Task: estimate the HSE06 result for Mg on Zr's site next to N on O's site in monoclinic ZrO2 (space group P21/c) (charge +2, spin 1/2, on the O site with 3 Zr at a mean 2.09 Å, about C1 symmetry, nucleus: O with 1 N at 1.31 Å and 2 Zr at 2.17 to 2.47 Å, 1.31 Å from the atom with the most spin).
Answer: net p spin on the atom (in its PAW sphere) 0.164 electrons

Task: estimate the HSE06 result for the Al-vacancy pair (AlHf–VO) in o-HfO2 (space group Pca21) (charge 0, spin 1/2, on the O site with 4 Hf at a mean 2.18 Å, about C1 symmetry, nucleus: O with 4 Hf at 2.12 to 2.22 Å, 2.21 Å from the atom with the most spin) (remark: the electron may be partly the host's own).
Answer: net p spin on the atom (in its PAW sphere) 0.013 electrons